Computed values

formula  space group  theory  result
FeSn2F6  P21/c  r²SCAN+U shifted to the HSE06 gap  RI at 589 nm (along b) 1.66; refractive index n for 589 nm light polarised at 23° to the c axis 1.67; refractive index at 589 nm in a direction 11° from the a axis 1.68
Ca6Zn2In  Immm  r²SCAN  NN Zn–Zn separation 2.57 Å; NN Ca–Zn separation 3.06 Å; NN Ca–In separation 3.35 Å; NN Zn–In separation 3.35 Å
SrNi2TeO6  R3  r²SCAN+U shifted to the HSE06 gap  direct optical absorption onset E_onset at 1 μm⁻¹ 4.08 eV; calculated absorption threshold measured from the band-gap energy 0.50 eV; direct optical absorption onset E_onset at 10 μm⁻¹ 4.67 eV; α_direct at λ = 589 nm 0.00 per μm; ideal PCE at 0.5 μm absorber thickness (direct transitions only) 0.1 %
LaTc2C2  Fddd  r²SCAN  plasma frequency ωp 2.59 eV; RMS Fermi velocity 3.04 ×10⁵ m/s; product of resistivity and mean free path 24.3 ×10⁻¹⁶ Ω m²; smallest intraband plasma frequency 2.20 eV; max. plasma freq. 3.20 eV; product of resistivity and electron mean free path along the most favourable axis 17.5 ×10⁻¹⁶ Ω m²